DFT results

ScSe5 [No. 63] | rVV10 | bulk modulus B 28 GPa
W4Se5Te3 [No. 8] | MACE-MPA-0+D3(BJ) (machine-learned potential) | bulk modulus B 65 GPa
W2S5O [No. 12] | DFT (PBEsol) | bulk modulus B 30 GPa
Au8Ag2InGa [No. 12] | PET-MAD-S 1.6 (machine-learned potential) | bulk modulus B 103 GPa
La4Te3S [No. 166] | DFT (PBEsol) | bulk modulus B 67 GPa
La2Ir2Au [P2/m] | DFT (PBEsol) | bulk modulus B 101 GPa
M'-type LuTaO4 | DFT (PBEsol) | bulk modulus B 148 GPa
PtPd5 [C2/m] | MACE-MPA-0 (machine-learned potential) | bulk modulus B 163 GPa